First-principles data

Task: estimate the DFT-r2SCAN result for a Ge atom occupying a Si lattice site in Ga₄Ba₃Si₂ (C2/m, no. 12) (1 in 6).
Answer: density of states within about 0.4 eV of the Fermi level 0.414 states/eV per atom